Relaxed structures from a DFT study of interstitial Cu at the P core of the Lomer edge dislocation in GaP (F-43m)

They can include metastable forms and reference structures, such as a clean host or a free molecule. Learned potentials proposed many of the starting structures, and made any amorphous part.

The defect in the dipole's cell (CuGa280P280, charge +1), relaxed in r2SCAN:
561
Lattice="19.1433 -19.3605 -1.9294 19.1434 19.3605 1.9258 0 0 15.4207" pbc="T T T"
Ga 19.167 -17.302 -0.002
P 17.365 -15.868 -0.003
P 21.182 -15.923 -0.003
Ga 19.65 -11.775 -0.003
Ga 23.479 -11.816 -0.005
Ga 15.906 -11.669 -0.002
Ga 12.145 -11.503 -0.002
P 25.488 -10.469 -0.014
P 21.588 -10.391 -0.004
P 10.207 -10.252 -0.001
P 14.077 -10.259 -0.002
P 17.818 -10.336 -0.002
Ga 8.296 -6.413 -0.001
Ga 12.118 -6.412 -0.002
Ga 15.869 -6.31 -0.002
Ga 19.586 -6.223 -0.004
Ga 23.435 -6.211 -0.009
Ga 27.326 -6.124 -0.042
Ga 31.375 -6.123 -0.043
P 10.207 -5.158 -0.001
P 6.46 -5.023 -0.001
P 13.954 -5.023 -0.002
P 17.655 -4.84 -0.003
P 21.463 -4.827 -0.003
P 25.335 -4.76 -0.004
P 33.366 -4.76 -0.004
P 29.351 -4.643 0.006
Ga 8.997 -1.189 -0.002
Ga 11.418 -1.189 -0.001
Ga 5.324 -0.792 -0.001
Ga 15.09 -0.792 -0.002
Ga 1.469 -0.715 -0.001
Ga 18.945 -0.715 -0.003
Ga 22.827 -0.666 -0.005
Ga 35.874 -0.666 -0.006
Ga 26.776 -0.559 -0.007
Ga 31.926 -0.558 -0.007
P 18.788 -18.648 1.926
Ga 21.39 -14.558 1.925
Ga 17.58 -14.507 1.925
P 23.402 -13.207 1.925
P 19.541 -13.141 1.925
P 15.836 -12.993 1.926
Ga 25.416 -9.078 1.925
Ga 10.207 -8.961 1.926
Ga 14.066 -8.966 1.926
Ga 17.819 -8.998 1.926
Ga 21.584 -9.005 1.925
P 8.273 -7.702 1.927
P 12.141 -7.702 1.926
P 15.946 -7.624 1.926
P 19.685 -7.59 1.925
P 23.519 -7.611 1.925
P 27.394 -7.576 1.924
Cu 29.351 -6.204 1.94
Ga 10.207 -3.879 1.926
Ga 6.578 -3.716 1.926
Ga 13.836 -3.716 1.926
Ga 17.462 -3.484 1.925
Ga 21.28 -3.452 1.925
Ga 25.213 -3.36 1.924
Ga 33.489 -3.36 1.924
Ga 29.351 -3.147 1.926
P 8.451 -2.426 1.926
P 11.963 -2.427 1.926
P 4.918 -2.129 1.927
P 15.496 -2.128 1.925
P 19.283 -2.065 1.925
P 23.139 -2.03 1.925
P 35.562 -2.03 1.924
P 27.139 -1.912 1.924
P 31.562 -1.912 1.924
Ga 7.856 1.827 1.926
Ga 12.558 1.827 1.926
Ga 3.882 2.009 1.927
Ga 16.532 2.009 1.925
Ga 20.391 2.058 1.925
Ga 24.174 2.123 1.925
Ga 34.527 2.124 1.924
Ga 27.701 2.581 1.924
Ga 31.001 2.581 1.924
P 10.207 2.979 1.925
P 5.986 3.327 1.926
P 14.428 3.326 1.925
P 18.376 3.438 1.925
P 22.193 3.492 1.925
P 25.757 3.774 1.925
P 32.944 3.774 1.924
P 29.351 4.125 1.924
Ga 8.263 7.397 1.925
Ga 12.151 7.397 1.924
Ga 16.079 7.544 1.924
Ga 19.908 7.585 1.925
Ga 23.652 7.691 1.925
Ga 27.413 7.857 1.925
P 10.207 8.866 1.91
P 14.07 8.892 1.915
P 17.969 8.969 1.925
P 21.74 9.024 1.925
P 25.481 9.102 1.925
Ga 16.123 13.149 1.92
Ga 19.972 13.138 1.924
Ga 23.689 13.051 1.925
P 18.095 14.534 1.925
P 21.902 14.52 1.925
P 29.351 -4.641 3.846
Ga 19.167 -17.302 3.854
P 17.365 -15.868 3.853
P 21.182 -15.923 3.853
Ga 19.65 -11.775 3.853
Ga 23.479 -11.817 3.855
Ga 15.906 -11.669 3.854
Ga 12.145 -11.503 3.854
P 25.487 -10.469 3.863
P 21.588 -10.391 3.854
P 10.207 -10.252 3.854
P 14.077 -10.258 3.853
P 17.818 -10.336 3.853
Ga 8.296 -6.413 3.854
Ga 12.118 -6.412 3.854
Ga 15.869 -6.309 3.853
Ga 19.586 -6.222 3.854
Ga 23.434 -6.211 3.858
Ga 27.324 -6.124 3.892
Ga 31.378 -6.124 3.893
P 10.207 -5.158 3.854
P 6.46 -5.022 3.854
P 13.954 -5.023 3.854
P 17.655 -4.84 3.853
P 21.463 -4.827 3.853
P 25.334 -4.759 3.852
P 33.367 -4.76 3.852
Ga 8.997 -1.189 3.854
Ga 11.418 -1.19 3.854
Ga 5.324 -0.793 3.855
Ga 15.09 -0.792 3.853
Ga 1.469 -0.715 3.855
Ga 18.945 -0.715 3.853
Ga 22.827 -0.666 3.854
Ga 35.874 -0.666 3.853
Ga 26.776 -0.559 3.855
Ga 31.926 -0.559 3.855
P 7.424 0.514 3.854
P 12.99 0.514 3.854
P 3.518 0.664 3.855
P 16.896 0.664 3.853
P 20.77 0.712 3.853
P 24.653 0.788 3.854
P 34.048 0.789 3.852
P 28.231 1.301 3.853
P 30.471 1.301 3.852
Ga 10.207 4.439 3.854
Ga 6.145 4.706 3.854
Ga 14.27 4.706 3.853
Ga 18.168 4.803 3.853
Ga 21.978 4.853 3.853
Ga 25.66 5.096 3.853
Ga 33.042 5.096 3.852
Ga 29.351 5.372 3.852
P 8.245 5.961 3.854
P 12.169 5.961 3.854
P 16.156 6.153 3.853
P 20.017 6.219 3.853
P 23.722 6.367 3.853
P 27.418 6.575 3.852
P 31.284 6.575 3.852
Ga 10.208 10.255 3.854
Ga 14.142 10.282 3.854
Ga 17.974 10.355 3.853
Ga 21.739 10.363 3.853
Ga 25.491 10.394 3.853
P 16.039 11.749 3.854
P 23.612 11.737 3.853
P 12.165 11.784 3.853
P 19.872 11.77 3.853
Ga 18.277 15.908 3.853
Ga 22.095 15.877 3.853
P 20.274 17.295 3.853
P 18.788 -18.648 5.781
Ga 21.391 -14.557 5.781
Ga 17.581 -14.507 5.781
P 23.402 -13.207 5.783
P 19.541 -13.141 5.781
P 15.836 -12.993 5.781
Ga 10.207 -8.961 5.781
Ga 14.066 -8.965 5.781
Ga 17.82 -8.997 5.781
Ga 21.59 -9.001 5.781
Ga 25.472 -9.029 5.786
P 8.273 -7.702 5.782
P 12.141 -7.702 5.781
P 15.946 -7.624 5.781
P 19.687 -7.591 5.781
P 23.525 -7.614 5.782
P 27.415 -7.571 5.791
Ga 10.207 -3.879 5.782
Ga 6.578 -3.715 5.782
Ga 13.836 -3.716 5.781
Ga 17.462 -3.483 5.781
Ga 21.281 -3.452 5.782
Ga 25.215 -3.365 5.788
Ga 33.487 -3.365 5.788
Ga 29.351 -3.191 5.814
P 8.451 -2.426 5.781
P 11.963 -2.427 5.782
P 4.918 -2.129 5.782
P 15.496 -2.128 5.781
P 19.283 -2.065 5.781
P 23.14 -2.031 5.781
P 35.561 -2.031 5.78
P 27.147 -1.922 5.779
P 31.555 -1.922 5.778
Ga 7.856 1.828 5.782
Ga 12.558 1.827 5.781
Ga 3.882 2.009 5.783
Ga 16.532 2.009 5.781
Ga 20.391 2.058 5.781
Ga 24.174 2.123 5.782
Ga 34.527 2.123 5.78
Ga 27.701 2.58 5.781
Ga 31.001 2.581 5.781
P 10.207 2.979 5.782
P 5.986 3.327 5.782
P 14.428 3.326 5.782
P 18.376 3.438 5.781
P 22.193 3.492 5.781
P 25.757 3.774 5.78
P 32.944 3.774 5.78
P 29.351 4.125 5.78
Ga 8.263 7.397 5.783
Ga 12.152 7.397 5.783
Ga 16.079 7.543 5.783
Ga 19.908 7.585 5.781
Ga 23.652 7.691 5.78
Ga 27.413 7.857 5.78
P 10.207 8.866 5.797
P 14.07 8.891 5.792
P 17.969 8.969 5.782
P 21.74 9.024 5.78
P 25.481 9.102 5.78
Ga 16.124 13.149 5.787
Ga 19.972 13.138 5.782
Ga 23.689 13.051 5.78
P 18.095 14.534 5.781
P 21.902 14.52 5.781
Ga 19.168 -17.302 7.708
P 17.365 -15.868 7.708
P 21.182 -15.922 7.708
Ga 19.652 -11.773 7.708
Ga 23.486 -11.809 7.709
Ga 15.906 -11.668 7.709
Ga 12.146 -11.503 7.709
P 25.489 -10.46 7.709
P 21.59 -10.39 7.708
P 10.207 -10.252 7.709
P 14.077 -10.258 7.709
P 17.819 -10.336 7.709
Ga 8.296 -6.413 7.709
Ga 12.118 -6.412 7.709
Ga 15.869 -6.309 7.709
Ga 19.588 -6.222 7.708
Ga 23.443 -6.208 7.71
Ga 27.372 -6.121 7.714
Ga 31.33 -6.122 7.714
P 10.207 -5.158 7.709
P 6.46 -5.023 7.709
P 13.954 -5.023 7.709
P 17.656 -4.84 7.708
P 21.466 -4.827 7.708
P 25.351 -4.77 7.709
P 33.351 -4.77 7.709
P 29.351 -4.658 7.711
Ga 8.997 -1.189 7.709
Ga 11.418 -1.19 7.709
Ga 5.324 -0.792 7.71
Ga 15.09 -0.792 7.709
Ga 1.469 -0.715 7.71
Ga 18.945 -0.715 7.709
Ga 22.828 -0.667 7.709
Ga 35.873 -0.667 7.708
Ga 26.78 -0.567 7.711
Ga 31.922 -0.567 7.71
P 7.424 0.514 7.71
P 12.989 0.514 7.709
P 3.518 0.664 7.71
P 16.895 0.664 7.708
P 20.77 0.712 7.708
P 24.656 0.786 7.708
P 34.046 0.786 7.706
P 28.231 1.298 7.707
P 30.471 1.298 7.707
Ga 10.207 4.442 7.71
Ga 6.146 4.708 7.71
Ga 14.268 4.707 7.71
Ga 18.167 4.803 7.709
Ga 21.978 4.853 7.709
Ga 25.66 5.096 7.708
Ga 33.042 5.097 7.707
Ga 29.351 5.372 7.708
P 8.245 5.963 7.713
P 12.169 5.963 7.712
P 16.155 6.153 7.712
P 20.017 6.219 7.709
P 23.722 6.367 7.708
P 27.418 6.575 7.708
P 31.284 6.575 7.707
Ga 10.207 10.321 7.715
Ga 14.086 10.331 7.715
Ga 17.968 10.358 7.71
Ga 21.738 10.364 7.708
Ga 25.491 10.395 7.708
P 16.033 11.746 7.711
P 23.612 11.737 7.708
P 12.143 11.79 7.72
P 19.871 11.77 7.709
Ga 18.277 15.909 7.71
Ga 22.095 15.877 7.709
P 20.274 17.295 7.708
P 18.788 -18.648 9.636
Ga 21.392 -14.555 9.635
Ga 17.581 -14.507 9.635
P 23.403 -13.204 9.635
P 19.541 -13.14 9.635
P 15.836 -12.993 9.636
Ga 10.207 -8.961 9.637
Ga 14.067 -8.965 9.636
Ga 17.82 -8.996 9.636
Ga 21.593 -8.999 9.635
Ga 25.478 -9.026 9.635
Ga 29.351 -9.033 9.635
P 8.273 -7.702 9.637
P 12.141 -7.702 9.636
P 15.946 -7.624 9.636
P 19.688 -7.591 9.635
P 23.527 -7.614 9.635
P 27.415 -7.565 9.635
Ga 10.207 -3.879 9.637
Ga 6.578 -3.715 9.637
Ga 13.836 -3.716 9.636
Ga 17.463 -3.483 9.636
Ga 21.282 -3.452 9.635
Ga 25.219 -3.367 9.635
Ga 33.483 -3.367 9.635
Ga 29.351 -3.212 9.635
P 8.451 -2.426 9.636
P 11.963 -2.427 9.637
P 4.918 -2.129 9.637
P 15.496 -2.128 9.636
P 19.283 -2.065 9.636
P 23.142 -2.032 9.635
P 35.559 -2.032 9.634
P 27.151 -1.926 9.635
P 31.551 -1.926 9.634
Ga 7.856 1.828 9.637
Ga 12.558 1.828 9.637
Ga 3.883 2.01 9.638
Ga 16.532 2.01 9.636
Ga 20.39 2.058 9.636
Ga 24.175 2.121 9.636
Ga 34.527 2.122 9.634
Ga 27.701 2.579 9.635
Ga 31.001 2.58 9.635
P 10.207 2.981 9.638
P 5.987 3.327 9.638
P 14.427 3.327 9.637
P 18.376 3.438 9.637
P 22.193 3.492 9.636
P 25.757 3.773 9.635
P 32.944 3.773 9.635
P 29.351 4.124 9.635
Ga 8.265 7.411 9.638
Ga 12.149 7.41 9.637
Ga 16.071 7.551 9.637
Ga 19.906 7.587 9.636
Ga 23.652 7.692 9.635
Ga 27.412 7.857 9.635
P 10.207 8.88 9.639
P 14.069 8.9 9.639
P 17.968 8.97 9.637
P 21.739 9.024 9.636
P 25.481 9.102 9.635
Ga 19.969 13.138 9.636
Ga 23.688 13.051 9.635
Ga 16.115 13.152 9.639
P 18.092 14.533 9.637
P 21.901 14.52 9.636
Ga 19.168 -17.302 11.563
P 17.365 -15.868 11.563
P 21.182 -15.922 11.562
Ga 19.652 -11.773 11.563
Ga 23.486 -11.809 11.562
Ga 15.906 -11.668 11.563
Ga 12.145 -11.503 11.564
P 25.489 -10.46 11.561
P 21.59 -10.39 11.562
P 10.207 -10.252 11.564
P 14.077 -10.258 11.564
P 17.819 -10.336 11.563
Ga 8.296 -6.413 11.564
Ga 12.118 -6.412 11.564
Ga 15.869 -6.309 11.564
Ga 19.588 -6.222 11.562
Ga 23.443 -6.208 11.56
Ga 27.372 -6.121 11.556
Ga 31.329 -6.122 11.556
P 10.207 -5.158 11.564
P 6.46 -5.023 11.564
P 13.954 -5.023 11.564
P 17.656 -4.84 11.563
P 21.466 -4.828 11.562
P 25.351 -4.77 11.561
P 33.35 -4.77 11.561
P 29.351 -4.658 11.56
Ga 8.997 -1.189 11.564
Ga 11.418 -1.19 11.564
Ga 5.324 -0.792 11.565
Ga 15.089 -0.792 11.563
Ga 1.469 -0.715 11.565
Ga 18.945 -0.715 11.563
Ga 22.828 -0.667 11.561
Ga 35.873 -0.667 11.56
Ga 26.78 -0.567 11.559
Ga 31.922 -0.567 11.559
P 7.424 0.514 11.564
P 12.989 0.514 11.564
P 3.518 0.664 11.565
P 16.895 0.664 11.563
P 20.77 0.712 11.563
P 24.656 0.786 11.563
P 34.046 0.786 11.561
P 28.231 1.298 11.562
P 30.471 1.298 11.562
Ga 10.207 4.446 11.564
Ga 6.147 4.711 11.565
Ga 14.267 4.71 11.564
Ga 18.165 4.805 11.563
Ga 21.977 4.853 11.563
Ga 25.66 5.096 11.562
Ga 33.042 5.097 11.562
Ga 29.351 5.372 11.562
P 8.246 5.967 11.564
P 12.168 5.967 11.564
P 16.154 6.156 11.564
P 20.017 6.22 11.563
P 23.722 6.367 11.563
P 27.417 6.575 11.562
P 31.284 6.575 11.562
Ga 14.08 10.334 11.564
Ga 17.965 10.36 11.564
Ga 21.737 10.364 11.563
Ga 25.491 10.395 11.563
P 16.031 11.746 11.564
P 23.612 11.737 11.563
P 12.143 11.796 11.564
P 19.87 11.77 11.563
Ga 18.276 15.909 11.564
Ga 22.095 15.877 11.563
P 20.274 17.295 11.563
P 18.788 -18.648 13.491
Ga 21.391 -14.557 13.49
Ga 17.581 -14.507 13.49
P 23.402 -13.207 13.488
P 19.541 -13.141 13.49
P 15.836 -12.993 13.491
Ga 10.207 -8.961 13.492
Ga 14.066 -8.966 13.491
Ga 17.82 -8.997 13.491
Ga 21.59 -9.001 13.489
Ga 25.473 -9.028 13.484
P 8.273 -7.702 13.492
P 12.141 -7.702 13.491
P 15.946 -7.624 13.491
P 19.687 -7.591 13.49
P 23.525 -7.614 13.488
P 27.415 -7.57 13.479
Ga 10.207 -3.879 13.492
Ga 6.578 -3.716 13.492
Ga 13.836 -3.716 13.491
Ga 17.462 -3.483 13.49
Ga 21.281 -3.452 13.489
Ga 25.214 -3.365 13.481
Ga 33.487 -3.365 13.481
Ga 29.351 -3.192 13.458
P 8.451 -2.426 13.492
P 11.963 -2.427 13.492
P 4.918 -2.129 13.492
P 15.496 -2.128 13.491
P 19.283 -2.065 13.491
P 23.14 -2.031 13.489
P 35.561 -2.031 13.488
P 27.147 -1.922 13.491
P 31.555 -1.922 13.491
Ga 7.856 1.828 13.492
Ga 12.558 1.828 13.491
Ga 3.883 2.01 13.492
Ga 16.532 2.01 13.49
Ga 20.39 2.058 13.49
Ga 24.174 2.123 13.489
Ga 34.528 2.124 13.487
Ga 27.701 2.581 13.488
Ga 31.001 2.581 13.488
P 10.207 2.981 13.491
P 5.987 3.327 13.491
P 14.427 3.327 13.49
P 18.376 3.438 13.491
P 22.193 3.492 13.49
P 25.757 3.774 13.49
P 32.944 3.774 13.489
P 29.351 4.125 13.489
Ga 8.265 7.411 13.491
Ga 12.149 7.411 13.491
Ga 16.071 7.551 13.491
Ga 19.906 7.587 13.491
Ga 23.652 7.692 13.49
Ga 27.412 7.857 13.49
P 10.207 8.879 13.489
P 14.069 8.9 13.49
P 17.968 8.97 13.491
P 21.739 9.024 13.49
P 25.481 9.102 13.49
Ga 19.969 13.138 13.491
Ga 23.688 13.051 13.49
Ga 16.115 13.152 13.489
P 18.092 14.533 13.491
P 21.901 14.52 13.491
P 7.424 0.514 15.419
P 12.989 0.514 15.419
P 3.518 0.664 15.42
P 16.896 0.664 15.418
P 20.77 0.712 15.418
P 24.653 0.788 15.417
P 34.048 0.789 15.416
P 28.231 1.3 15.417
P 30.471 1.301 15.417
Ga 10.207 4.442 15.418
Ga 6.146 4.708 15.419
Ga 14.268 4.707 15.418
Ga 18.167 4.803 15.418
Ga 21.978 4.853 15.418
Ga 25.66 5.096 15.417
Ga 33.042 5.097 15.417
Ga 29.351 5.372 15.417
P 8.245 5.963 15.416
P 12.169 5.963 15.416
P 16.155 6.153 15.416
P 20.017 6.219 15.418
P 23.722 6.367 15.418
P 27.418 6.575 15.418
P 31.284 6.575 15.417
Ga 10.207 10.322 15.413
Ga 14.085 10.332 15.413
Ga 17.968 10.359 15.418
Ga 21.738 10.364 15.418
Ga 25.491 10.394 15.418
P 16.033 11.746 15.417
P 23.612 11.736 15.418
P 12.143 11.79 15.408
P 19.87 11.769 15.418
Ga 18.277 15.909 15.417
Ga 22.095 15.877 15.418
P 20.274 17.295 15.418
